Task: estimate the r²SCAN result for monoclinic (P21/c) HfO2 with Ca on 3.12% of the cation sites and compensating vacancies on 1.56% of the O sites (clamped to the polar phase's (001) plane at -1% biaxial strain, in its own lowest orientation, one quasi-random Hf31CaO63 cell) (remark: not checked against measurements).
Answer: shortest lattice parameter of the pseudocubic cell 4.983 Å, b_pc (a_pc ≤ b_pc ≤ c_pc) 5.198 Å and maximum pseudocubic lattice parameter 5.329 Å

Q: What does B2GP-PLYP-D3(BJ)//ωB97X-D3(BJ) give for the gas-phase dissociation As(NMe2)2 → As(NMe2) + NMe2 (remark: not checked against measurements; a ground state's spin is unsure)?
A: The bond dissociation energy at 0 K is 2.34 eV.

Task: estimate the G0W0 from r²SCAN + r²SCAN relaxation energies result for Cl in an interstitial position (Cl_i) in ferroelectric LiNbO3 in R3c, no. 161 (remark: a lower state may be missing; the guest may have taken a host atom's site; the host's gap is unsure; not converged with the cell's size; not checked against measurements).
Answer: (+3/+1) thermodynamic transition level above the valence band edge 2.05 eV

Q: What does DD-r²SCAN give for a substitutional Cr impurity (Cr_Ge) in diamond-cubic Ge (energetically preferred configuration in each charge state)?
A: The relaxation volume ΔV_rel of the -1 charge state, Fermi energy at the valence band edge is 3.6 Å3, the relaxation volume in charge state -1 with the Fermi level at the conduction band minimum is -4.2 Å3, the lower bound over defect orientations of the formation energy change per unit tensile biaxial strain in the (001) plane, charge -1, Fermi level at VBM is -62 meV/%, the biaxial strain coefficient of the defect formation energy ((001) plane, tensile positive), highest value over all orientations, charge state -1, Fermi energy at the valence-band edge is -1 meV/%, the rate of change of the formation energy with uniaxial-stress tensile strain along [110], q = -1, Fermi energy at the valence band edge, lowest value over orientations is -76 meV/% and the formation energy change per unit tensile strain under [110] uniaxial stress, highest value over orientations, q = -1, E_F at the valence band maximum is 15 meV/%.

Q: What does RPBE//rev-vdW-DF2 give for an adlayer of atomic Si on Rh(111) (1.01 nm² cell)?
A: The mean formation energy per adsorbate at 1.0 per nm², against SiH4(g) and H2(g) is -1.06 eV, the mean formation energy per adsorbate at 4.0 per nm², against SiH4(g) and H2(g) is -1.01 eV, the mean formation energy per adsorbate at 6.0 per nm², against SiH4(g) and H2(g) is -1.01 eV, the mean formation energy per adsorbate at 7.9 per nm², against SiH4(g) and H2(g) is -0.98 eV, the mean formation energy per adsorbate at 9.9 per nm², against SiH4(g) and H2(g) is -0.94 eV and the mean formation energy per adsorbate at 11.9 per nm², against SiH4(g) and H2(g) is -0.84 eV.

Q: What does ωB97X-D3(BJ) give for gaseous WCl2Br3⁻ (triplet, anion of: tribromodichlorotungsten)?
A: The least positive Hirshfeld spin population of any bromine atom is 0.06 and the highest Hirshfeld spin population among the bromine atoms is 0.12.

Task: estimate the PBEsol (partly with r²SCAN force constants) + T-matrix and Boltzmann transport result for Mg in an interstitial position (Mg_i) in cubic GaAs (q = +2, without phonon-carrier scattering) (remark: the same calculation in r2SCAN missed its lab check on dopants that give free carriers; the defect's scattering is probably a little low).
Answer: critical defect density n_c for a 10% loss of lattice thermal conductivity (LTC) at 300 K 2.4e+19 cm^-3 and critical defect density n_c for a 50% loss of lattice thermal conductivity (LTC) at 300 K 4.4e+20 cm^-3

Task: estimate the LAK result for ReSi in P213 (r2SCAN structure).
Answer: average Fermi velocity 3.65 ×10⁵ m/s

Task: estimate the DD-PBE0 result for interstitial oxygen in amorphous indium gallium zinc oxide (In:Ga:Zn = 10:1:1) (at a site where it rests at charge 0 as a peroxide ion, with O bonded to In at 2.24 Å, Ga at 2.26 Å, In at 2.27 Å, and O bonded to In at 2.14 Å, In at 2.29 Å, Fermi level at the conduction band minimum, against ½O2) (remark: a learned potential made the glass; not checked against measurements, and a related check on crystals missed; a single hole may be bound too weakly; one site in one model).
Answer: formation energy in charge state -1 0.53 eV

Q: What does TASK on r²SCAN geometries give for SiGe (space group F-43m) doped with 7.3×10²⁰ cm⁻³ Ga occupying 3.12% of the Ge sublattice (long-range-ordered alloy, regularly spaced neutral dopants, constrained to the pristine r2SCAN cell, no SO coupling) (remark: not checked against measurements)?
A: The conduction band energy at the L point with respect to the CBM in the pristine host is 0.541 eV and the dopant-induced change in the L-valley offset from the conduction band edge is 0.013 eV.

Task: estimate the r²SCAN+rVV10//rev-vdW-DF2 result for Ta(NH)Cl3 adsorbed on (10-11)-oriented ε-TaN terminated by nitrogen atoms (remark: the same calculation in rev-vdW-DF2 missed its lab check; some starts fell apart, so it may be short-lived).
Answer: formation energy ΔE_f with respect to solid tantalum and gaseous HCl, NH3 and H2 -7.71 eV

Task: estimate the r²SCAN-D4//ωB97X-D3(BJ) result for the gas-phase dissociative electron attachment e⁻ + P(NMe2)2 → P(NMe2) + NMe2⁻ (remark: not checked against measurements).
Answer: thermodynamic threshold (T = 0 K) 2.23 eV

Task: estimate the LAK on r²SCAN geometries result for a Zn atom (neighbours O at 1.94, 1.96, 1.97 and 2.31 Å; H at 1.69 Å; nearest metal Zn at 3.10 Å; 1.69 Å from the defect) at interstitial H (charge 0; as H on metal; nearest metals Zn at 1.7 Å, Zn at 2.6 Å, Ga at 2.9 Å, Ga at 3.2 Å and Zn at 3.3 Å) in a-InGaZnO (In:Ga:Zn = 1:2:1) (remark: a learned potential made the glass; the structure isn't a minimum in HSE06; the isotropic part lacks core polarization; this form is never the stable one in HSE06).
Answer: contact hyperfine coupling to the Zn-67 nucleus -18.3 MHz, smallest-magnitude principal value of the ⁶⁷Zn hyperfine tensor 5.3 MHz, intermediate-magnitude ⁶⁷Zn A-tensor principal component -23.7 MHz and ⁶⁷Zn hyperfine coupling A_zz (largest-magnitude principal value) -36.5 MHz

Task: estimate the r²SCAN result for a Sn dopant on a Si site (Sn_Si) in sinoite (Si2N2O) (energetically preferred configuration in each charge state) (remark: a doubtful state; not checked against measurements).
Answer: relaxation volume ΔV_rel of the -2 charge state, Fermi energy at the valence band edge 19.8 Å3, relaxation volume in charge state -2 with the Fermi level at the conduction band minimum -1.5 Å3, linear strain dependence of the formation energy under in-plane biaxial tension on (001), defect charge -2, Fermi level pinned at the valence band edge -269 meV/% and strain sensitivity of the charged-state formation energy at the VBM, q = -2, uniaxial tensile stress along [100], signed per unit tensile strain -128 meV/%

Q: What does r²SCAN+rVV10//rev-vdW-DF2 give for NH2(ads) on Ir(111) with an initial EtCp coverage of 1.9 per nm² (slab area 1.61 × 10⁻¹⁴ cm² per cell) (remark: the same calculation in rev-vdW-DF2 missed its lab check on clean surfaces)?
A: The energy of formation from NH3(g) and H2(g) is -0.30 eV.

Task: estimate the DFT-LDA result for AlN (wurtzite), Ca content 8.33% and Hf content 8.33% of cation sites (film orientation (0001), +1% biaxial strain, single quasi-random Al40Ca4Hf4N48 supercell, mono-domain) (remark: not checked against measurements).
Answer: stiffness coefficient C11 313 GPa, stiffness coefficient C12 134 GPa, stiffness coefficient C13 121 GPa, stiffness coefficient C33 251 GPa and stiffness coefficient C44 102 GPa

Task: estimate the GGA-PBEsol result for wurtzite Ga0.75Sc0.25N with In on 2.08% of the cation sites (stress-free, one quasi-random Ga35Sc12InN48 cell, single domain) (remark: not checked against measurements).
Answer: stiffness coefficient C11 283 GPa, stiffness coefficient C12 134 GPa, stiffness coefficient C13 115 GPa, stiffness coefficient C33 254 GPa and stiffness coefficient C44 74 GPa

Task: estimate the LAK on r²SCAN geometries result for an O atom (bonded to 1 In, 1 Ga and 1 Zn at 1.88 to 2.06 Å) in low-density amorphous InGaZnO4 (5.24 g/cm³) (defect-free quenched configuration #3) (remark: such values missed their lab check; a learned potential made the glass).
Answer: oxygen-17 quadrupolar coupling C_Q -4.28 MHz

Q: What does ωB97X-D3(BJ) give for gaseous Ti(NH2)2(NMe2)2⁻ (doublet, anion of: diamidobis(dimethylamido)titanium)?
A: The q_Hirshfeld(Ti) is 0.39 e, the net Hirshfeld charge per NH₂ group is -0.32 e, the net Hirshfeld charge of each dimethylamido group is -0.38 e, the spin population (Hirshfeld) of the titanium atom is 0.89, the spin population per NH2 ligand (Hirshfeld) is 0.03 and the Hirshfeld spin population on each NMe2 ligand is 0.03.

Q: What does PBE0-D3(BJ) give for gaseous IrCl4 (remark: a ground state's spin is unsure)?
A: The energy of the doublet relative to the quartet is 28.3 kJ/mol.

Q: What does r²SCAN+rVV10//rev-vdW-DF2 give for the reaction Al(acac)(CH3)2* → Al(acac)(CH3)* + CH3* on Al/Ir-terminated IrAl(110) (acac: acetylacetonate) (remark: the same calculation in rev-vdW-DF2 missed its lab check)?
A: The transition-state energy referenced to the vapor-phase reactant is -2.13 eV.

Task: estimate the transition-state theory on rev-vdW-DF2//r²SCAN+rVV10 result for the reaction Hf(NEtMe)4 → Hf(NEtMe)3* + NEtMe* (Hf(NEtMe)4 = tetrakis(ethylmethylamido)hafnium) at a full inhibitor layer of 3-hexyne (bound by hexyne → C6H9* + ½ H2; 3.2 per nm²), less one molecule per cell, on clean Ru(0001) (1.57 nm² supercell, gas pressure 10 Pa) (remark: not checked against measurements; a structure isn't fully relaxed; from a constrained structure, not a true saddle; the final products' energy is unknown; with estimated vibrations).
Answer: log10 of the net turnover frequency in s⁻¹ at 150 °C, neglecting competing reactions -28.8, log10 of the net turnover frequency in s⁻¹ at 250 °C, neglecting competing reactions -24.7 and log10 of the net turnover frequency in s⁻¹ at 350 °C, neglecting competing reactions -21.8

Q: What does r²SCAN give for an In atom (with a share of the trapped electrons; neighbours O at 2.15, 2.18 and 2.18 Å; nearest metal In at 3.07 Å; 2.86 Å from the defect) at interstitial H (charge -1; as a hydroxyl; nearest metals Zn at 2.4 Å, Zn at 2.5 Å, In at 2.5 Å, Zn at 2.5 Å and In at 2.9 Å) in amorphous In-Ga-Zn oxide (In:Ga:Zn = 5:1:6) (remark: such values missed their lab check, which had only other elements; a learned potential made the glass; metals trap two of the electrons, and in HSE06 such forms are almost never as stable as charge +1; includes a lasting rearrangement of the glass; the sign means little, as η is near 1)?
A: The QCC C_Q for In-115 is -353 MHz and the quadrupole asymmetry parameter η is 0.94.

Task: estimate the HSE06 ΔSCF result for a Si atom (bonded to 4 C at 1.83 to 1.90 Å; 1.8 Å from the defect's centre; 1.4 Å into the 4H-SiC from the interface at the C face (000-1) of 4H-SiC) at a C dangling bond (backed by three Si) (charge 0; spin moment 1 μB; 1.0 Å into the 4H-SiC from the interface at the C face (000-1) of 4H-SiC) in a stack of model 4 of SiO2 on polar 4H-SiC surfaces (remark: atoms' shifts narrowly missed their lab check; one small model of the interface; the mean of any spin-split line; the frozen core made Si's shifts 12% too large in test molecules).
Answer: ΔE_B(Si 2p) relative to the mean E_B inside the 4H-SiC without the defect -0.15 eV